Computed values

IrF on CO-precovered Ir(211) (7.3 CO/nm²), 1.09 nm² cell; rev-vdW-DF2 (remark: the layer rearranges into a higher form than its reference, and a lower one may exist; the layer has a lower arrangement that the search missed); shortest bond from adsorbate Ir to surface Ir 2.57 Å; Ir-F bond length within the adsorbate 1.89 Å